Computed values

Task: estimate the PBEsol result for monoclinic Mn3S12Sb4Sm2 in C2/m.
Answer: E_f -0.79 eV/atom

Task: estimate the r²SCAN result for spinel CdCr2S4 in Fd-3m.
Answer: E_f -1.03 eV/atom

Task: estimate the HSE06 result for Ca3WO6 in P21/c.
Answer: E_f -2.85 eV/atom
When Ca3WO6 (P21/c) is measured, the formation enthalpy is -2930.5 kJ/mol (298 K).

Q: What does MS2 give for cubic iron germanide?
A: The E_f is -0.14 eV/atom.